tetragonal Hf$_3$Te$_2$(001)/body-centered cubic W(110) | r2SCAN+rVV10 | work per unit area to separate the interface into two free surfaces 1.48 J m-2 | shortest distance across the interface 2.62 Å | junction contact potential -0.842 eV
Pm-3m PrCd(100) on Fm-3m Cu(100), fit 4 | r2SCAN+rVV10 | work per unit area to separate the interface into two free surfaces 2.40 J m-2 | shortest distance across the interface 2.78 Å | junction contact potential -1.82 eV
rhombohedral Y$_2$C(10$\bar{1}$4)/tetragonal AlInAs$_2$(001) [zincblende (100)] | r2SCAN+rVV10 (remark: this method failed a lab check: work of separation) | work per unit area to separate the interface into two free surfaces 1.60 J m-2
P63/mmc Ti(10-10) on P-6m2 MoC(10-10) | r2SCAN+rVV10 | work per unit area to separate the interface into two free surfaces 6.09 J m-2 | shortest distance across the interface 1.98 Å | junction contact potential -1.38 eV
cubic ZrO$_2$(110)/trigonal SiO$_2$(01$\bar{1}$1), fit 2 | r2SCAN+rVV10 | work per unit area to separate the interface into two free surfaces 1.88 J m-2 | shortest distance across the interface 1.63 Å | dipole-induced potential shift at the interface -1.68 eV
cubic TiCoSb(100)/hexagonal CuAlO$_2$(10$\bar{1}$0) | r2SCAN+rVV10 | work per unit area to separate the interface into two free surfaces 1.04 J m-2 | shortest distance across the interface 1.91 Å | dipole-induced potential shift at the interface -0.0323 eV
rhombohedral Sb(0001)/orthorhombic Ni$_2$Si(101) | r2SCAN+rVV10 | work per unit area to separate the interface into two free surfaces 1.49 J m-2 | shortest distance across the interface 2.45 Å | junction contact potential -0.881 eV
zircon-type CaCrO$_4$(100)/rhombohedral Ca$_2$PI(0001) | r2SCAN+rVV10 | work per unit area to separate the interface into two free surfaces 0.153 J m-2 | shortest distance across the interface 3.13 Å | dipole-induced potential shift at the interface 0.233 eV
P3121 Se(10-10) on I4/mmm Bi2O2Se(112) | r2SCAN+rVV10 | work per unit area to separate the interface into two free surfaces 0.363 J m-2 | shortest distance across the interface 2.95 Å | dipole-induced potential shift at the interface 0.220 eV
P42/mnm RuO2(100) on Pbcm TlF(100) | r2SCAN+rVV10 (remark: this method failed a lab check: work of separation) | work per unit area to separate the interface into two free surfaces 0.334 J m-2
Cmcm BaPd(010) on R-3m MgCN2(01-12) | r2SCAN+rVV10 (remark: this method failed a lab check: work of separation) | work per unit area to separate the interface into two free surfaces 0.396 J m-2
P-31m BaSb2O6(11-20) on P-3m1 SrMg2N2(10-11) | r2SCAN+rVV10 | work per unit area to separate the interface into two free surfaces 1.47 J m-2 | shortest distance across the interface 1.91 Å | dipole-induced potential shift at the interface 2.05 eV